We ran BEEF-vdW on rescaled rev-vdW-DF2 geometries on Mg in place of one Ru atom 2.3 Å below the Ru(10-11) surface (remark: the same calculation in rev-vdW-DF2 missed its lab check on pure metals) and found that its substitution energy of Mg for Ru relative to bulk Mg and bulk Ru is 0.63 eV and its energy of segregation from the corresponding site 4.4 Å deep to this site (negative if favorable) is 0.09 eV.

We ran rev-vdW-DF2 on the tetragonal MoSi₂(110) surface (Mo/Si-terminated) containing one Br-on-Mo point defect 2.3 Å deep (optimized geometry has Br off its nominal site) (remark: this method missed its lab check on pure metals; a host atom moved far off its site; metastable, as a structure with a displaced host atom lies over 1 eV lower) and found that its substitution energy of Br for Mo (Br referenced to gas-phase HBr minus ½ H₂, Mo to solid Mo) is 4.99 eV and its energy of segregation from the corresponding site 4.6 Å deep to this site (negative if favorable) is -1.98 eV.

When the Mo_Si defect 1.6 Å beneath the Ni/Si-terminated (010) surface of NiSi (c > a > b cell setting) is calculated with RPBE on rescaled rev-vdW-DF2 geometries (remark: the same calculation in rev-vdW-DF2 missed its lab check on pure metals; a host atom moved far off its site; metastable, as a structure with a displaced host atom lies lower), the substitution energy of Mo for Si relative to bulk Mo and bulk Si is 1.54 eV and the energy of segregation from the corresponding site 5.0 Å deep to this site (negative if favorable) is -1.27 eV.

We ran rev-vdW-DF2 on Rh in place of one Al atom in the top plane of the Al/Rh-terminated RhAl(110) surface (remark: this method missed its lab check on pure metals) and found that its substitution energy of Rh for Al relative to bulk Rh and bulk Al is 2.63 eV and its energy of segregation from the corresponding site 4.3 Å deep to this site (negative if favorable) is -0.46 eV.

We ran RPBE on r2SCAN geometries on Au on W's site in amorphous Ru46W28N26 (mean over sites) (remark: not checked against measurements; a learned potential made the glass; only 2 sites gave a value) and found that its formation energy of the substitutional atom, bulk Au and W references is 1.94 eV.

We ran rev-vdW-DF2 on H in place of one Si atom in the top plane of the Si-terminated MnP-type RhSi(011) surface (axes b < a < c, H sits at the side of the vacancy, whose formation is included) (remark: this method missed its lab check on pure metals) and found that its substitution energy of H for Si, H from gaseous ½ H₂, Si returned to solid Si is 1.59 eV and its energy of segregation from the corresponding site 4.2 Å deep to this site (negative if favorable) is -0.99 eV.

When Sc in place of one Ti atom in the top plane of the Si/Ti-terminated C54-TiSi2(131) surface (axes a < b < c) is calculated with RPBE on rescaled rev-vdW-DF2 geometries (remark: the same calculation in rev-vdW-DF2 missed its lab check on pure metals), the substitution energy of Sc for Ti relative to bulk Sc and bulk Ti is -0.40 eV and the energy of segregation from the corresponding site 4.6 Å deep to this site (negative if favorable) is -1.14 eV.

When Mg at an Zr site in a-ZrB₂ (mean across local environments, one per site) is calculated with r2SCAN (remark: not checked against measurements; a learned potential made the glass), the formation energy of the substitutional atom, bulk Mg and Zr references is 1.85 eV.

When the In_Si defect 3.4 Å beneath the Si/Ti-terminated (210) surface of TiSi (axes labelled so that b < c < a) is calculated with r2SCAN+rVV10 on rescaled rev-vdW-DF2 geometries (remark: the same calculation in rev-vdW-DF2 missed its lab check on pure metals), the substitution energy of In for Si (In referenced to gas-phase InH₃ minus 3/2 H₂, Si to solid Si) is 0.39 eV and the energy of segregation from the corresponding site 5.0 Å deep to this site (negative if favorable) is 0.15 eV.

When Pt in place of one Si atom in the top plane of the Si/Ti-terminated Ti5Si3(0001) surface is calculated with BEEF-vdW on rescaled rev-vdW-DF2 geometries (remark: the same calculation in rev-vdW-DF2 missed its lab check on pure metals), the substitution energy of Pt for Si relative to bulk Pt and bulk Si is 0.17 eV and the energy of segregation from the corresponding site 5.1 Å deep to this site (negative if favorable) is -0.47 eV.

We ran RPBE on rescaled rev-vdW-DF2 geometries on a single Nb_Ti substitution 0.2 Å below the (100) surface of TiN (remark: the same calculation in rev-vdW-DF2 missed its lab check on pure metals) and found that its substitution energy of Nb for Ti relative to bulk Nb and bulk Ti is 1.22 eV.

We ran r2SCAN on Ge at an Ta site in a-Ta₄N (mean across local environments, one per site) (remark: not checked against measurements; a learned potential made the glass) and found that its formation energy of the substitutional atom, bulk Ge and Ta references is 0.57 eV.